Calculated properties

HSE06 run on AgInSeS in I212121, (011) surface, ending in S over In, from the bulk band edges finished: VBM depth below vacuum = 6.3 eV
r2SCAN run on Sc4AgAl3 in Pmmm, (001) surface, outermost layer ScAg, subsurface ScAl finished: work function φ = 3.8 eV
HSE06 run on Al2O3 in R-3c, N migration by the interstitial mechanism, corundum, charge -3 finished: migration barrier in all three dimensions = 2.43 eV
r2SCAN run on CaAuGa in Pnma, (001) surface, outermost layer Ca, subsurface Au finished: surface energy = 1.1 J/m2
HSE06 run on SrThBr6 in Pmma, interstitial Br finished: ε(+/0) − E_v = 1.79 eV, E_c − ε(+/0) = 2.02 eV, ε(0/-) − E_v = 2.23 eV, E_c − ε(0/-) = 1.58 eV
r2SCAN+rVV10 run on MoTeS in P63mc finished: E_exf per unit area = 29.3 meV/Å^2, E_exf = 95 meV/atom, work function difference ΔΦ between the two faces of the monolayer = 1.52 eV, monolayer thickness t (top to bottom atomic plane) = 3.36 Å
r2SCAN run on Ba3In4O9 in R32, (10-11) surface, ending in 2 O over Ba finished: theoretical energy gap at the surface = 2.14 eV
r2SCAN run on Ca2Ga1.5Al0.5O5 in Ima2, random substitutional alloy finished: cell volume per atom = 12 Å³ per atom
HSE06 run on Y3IrO6 in R-3, Ir vacancy, site 3a at 0 0 0 finished: ε(2-/3-) − E_v = 1.06 eV, E_c − ε(2-/3-) = 2.79 eV
DD-RSH-CAM run on wolframite-type indium orthovanadate, missing oxygen atom, site 4g at 0.29 0.4 0.04 (remark: further charges may be stable) finished: ε(2+/+) − E_v = 1.93 eV, E_c − ε(2+/+) = 1.93 eV
r2SCAN run on GaN (gallium mononitride), complex of a germanium substitutional on gallium and a germanium substitutional on gallium finished: E_b for (Ge_Ga-Ge_Ga)^{••} formed from Ge_Ga^{•} + Ge_Ga^{•} (> 0 is attractive) = -0.50 eV
r2SCAN with HSE06 band edges run on Ag2BeGeS4 in I-4, N on S's site finished: no. of unpaired e⁻ (charge 0) = 1, no. of unpaired e⁻ (charge -1) = 0.00
r2SCAN run on AlIrO4 in Cmmm, (100) surface, outermost layer O, subsurface AlIrO2 finished: m_loc of the uppermost Ir sites = 0.46 μ_B
RPA+ on HSE06's orbitals run on ZrO2 (zirconium oxide), Zn_i diffusion, monoclinic, q = +2 (remark: this method missed its lab check) finished: migration energy barrier E_m within the (1 0 0) plane = 2.30 eV
DD-RSH-CAM run on CuPt2S4 in P2/m, bromine substitutional on sulfur, site 2m at 0.25 0 0.76 finished: ε(+/0) − E_v = 0.80 eV, E_c − ε(+/0) = 0.05 eV
r2SCAN with HSE06 band edges run on CuAl3P2Se2 in P-4m2, Se on P's site, in the growth that favours it most finished: defect formation energy at the valence band maximum (q = +1) = -0.30 eV, defect formation energy at the valence band maximum (q = 0) = 1.53 eV, defect formation energy at the valence band maximum (q = -1) = 3.48 eV